* Sb4Bi3Br3 (#12), at 1 gigapascals: PBE average volume per atom 32.7 A^3/atom
* TiMo2ReTe8 (#187): rev-vdW-DF2 ΔEf -0.22 eV per atom